| Compound | Space group | Method | Remark | ΔH_f [eV atom⁻¹] |
|---|---|---|---|---|
| monoclinic Cu2InAlO4 | No. 12 | r²SCAN+rVV10 | doubtful: it includes the strain energy of another functional's geometry | -1.8 |